Computed values

α-cristobalite SiO2(101) surface with 4.9 single silanol groups per nm², C atom (in C4H10AlO4; bonded to 2 O and 2 C) of the adsorbed product of the step O-AlMe(OiPr)* + O3 → O-AlMe(OCMe2-OOOH)* (earlier: AlMe2(OiPr) monomer binds at O-H and loses Me as CH4), coverage 0.61 per nm² / r²SCAN+rVV10 (remark: the product may have lower forms) / shortest bond length C-O: 1.40 Å / longest bond length C-O: 1.44 Å / bond length C-C: 1.52 Å / height above the adsorbate-free surface's top heavy atom: 2.2 Å
fluorinated m-HfO2(-111) at a coverage of 18.3 F atoms nm⁻², C atom (bonded to 2 O and C) of intact adsorbed acetic acid, coverage 0.76 per nm² / r²SCAN+rVV10 (remark: the surface is metastable, as it has a lower form; a bond of the surface opens) / shortest bond length C-O: 1.24 Å / longest bond length C-O: 1.30 Å / bond length C-C: 1.48 Å / height above the adsorbate-free surface's top heavy atom: 1.1 Å